{"formula": "Ag4Zr", "case": "(001) film, approximately 14 Å thick, {110} in cubic notation", "xc": "MS0", "N(E) within ~0.2 eV of EF [states/eV per atom]": 0.427}
{"formula": "AlPd4(001) surface", "sg": "P213", "case": "6.6 Å thick", "xc": "LDA", "N(E) within ~0.2 eV of EF [states/eV per atom]": 0.618}
{"formula": "Co2PtNi2Al5", "sg": "P4/mmm", "case": "(101) surface, 5.5 Å film", "xc": "r²SCAN", "N(E) within ~0.2 eV of EF [states/eV per atom]": 0.452, "DOS spin polarization near EF [%]": -1.72, "largest local magnetic moment (spin contribution) [Bohr magnetons]": 1.846}
{"formula": "Ni2CoV3", "sg": "P4/mmm", "xc": "OFR2", "N(E) within ~0.2 eV of EF [states/eV per atom]": 0.952}
{"formula": "CuPtNb(11-20) surface", "sg": "P-6m2", "case": "10.8 Å thick", "xc": "r²SCAN", "N(E) within ~0.2 eV of EF [states/eV per atom]": 0.823}
{"formula": "Ag2Gd(110) surface", "sg": "I4/mmm", "case": "13.0 Å thick", "xc": "PBEsol", "N(E) within ~0.2 eV of EF [states/eV per atom]": 1.062, "DOS spin polarization near EF [%]": -40.95, "largest local magnetic moment (spin contribution) [Bohr magnetons]": 7.001}
{"formula": "Sn6CuAu2Ni3(10-10) surface", "sg": "P-3m1", "case": "7.0 Å thick", "xc": "LDA", "N(E) within ~0.2 eV of EF [states/eV per atom]": 0.581}
{"formula": "NiZrHf2(110) surface", "sg": "P4/mmm", "case": "11.2 Å thick", "xc": "HSE12", "N(E) within ~0.2 eV of EF [states/eV per atom]": 0.627}
{"formula": "MoNi2", "sg": "P6/mmm", "case": "(10-11) surface, 10.2 Å film", "xc": "HSE06", "N(E) within ~0.2 eV of EF [states/eV per atom]": 0.560}
{"formula": "La3Co3Bi", "sg": "P63/m", "case": "(0001) surface, 8.5 Å film", "xc": "HSE06", "N(E) within ~0.2 eV of EF [states/eV per atom]": 0.387, "DOS spin polarization near EF [%]": 51.11, "largest local magnetic moment (spin contribution) [Bohr magnetons]": 1.283}
{"formula": "IrCo", "sg": "P-6m2", "case": "(11-20) surface, 5.3 Å film", "xc": "r2SCAN+rVV10", "N(E) within ~0.2 eV of EF [states/eV per atom]": 1.080, "DOS spin polarization near EF [%]": -28.71, "largest local magnetic moment (spin contribution) [Bohr magnetons]": 2.204}
{"formula": "ZnTi2Zr3(110) surface", "sg": "P4/mmm", "case": "6.4 Å thick", "xc": "LDA", "remark": "doubtful", "N(E) within ~0.2 eV of EF [states/eV per atom]": 1.528}